Calculations on a Hf atom (bonded to 4 Cl and H) of intact adsorbed HfCl4 on H–Si(100)(2×1) with one Si–H bond per dimer atom (coverage 0.85 × 10¹⁴ cm⁻²) with r2SCAN+rVV10 yield a shortest Hf–Cl bond length of 2.30 Å, a max. Hf-Cl bond distance of 2.32 Å, a d(Hf–H) of 2.32 Å and a Δz above the uppermost heavy atom of the adsorbate-free surface of 3.2 Å.
Calculations on a Hf atom (in Cl2Hf; bonded to 2 Cl, and to 3 O of the surface) of the adsorbed product of the step HfCl3* → HfCl2* + Cl* (earlier: HfCl4 dissociates at its bond to Cl) on clean (-111)-oriented monoclinic ZrO2 surface (coverage 0.75 × 10¹⁴ cm⁻²) with r2SCAN+rVV10 (remark: the product may have lower forms) yield a shortest Hf–Cl bond length of 2.33 Å, a max. Hf-Cl bond distance of 2.53 Å, a shortest Hf–O_surf bond distance of 1.99 Å, a d_max(Hf–O_surf) of 2.07 Å and a Δz above the uppermost heavy atom of the adsorbate-free surface of 1.0 Å.
With r2SCAN+rVV10, we obtain for a Hf atom (bonded to 4 Cl, and to 2 O of the surface) of intact adsorbed HfCl4 on bare amorphous InGaZnO4 (coverage 0.86 per nm²) (remark: one small patch, and a learned potential made the glass) a shortest Hf–Cl bond length of 2.33 Å, a max. Hf-Cl bond distance of 2.59 Å, a shortest Hf–O_surf bond distance of 2.00 Å, a d_max(Hf–O_surf) of 2.23 Å and a Δz above the uppermost heavy atom of the adsorbate-free surface of 0.5 Å.